First-principles data

We ran ωB97X-D3(BJ) on the reactant complex of the gas-phase ligand exchange ScCp2Cl + AlCl3 → ScCpCl2 + AlCpCl2 (singlet) and found that its d(Sc–C) for the bond broken by the reaction is 2.43 Å, its MBO of the Sc–C bond that breaks in the reaction is 2.04, its d(Al–Cl) for the bond broken by the reaction is 2.20 Å, its MBO of the Al–Cl bond that breaks in the reaction is 0.78, its distance between the Sc and Cl atoms that become bonded in the reaction is 2.61 Å and its MBO(Sc–Cl) for the bond formed during the reaction is 0.50.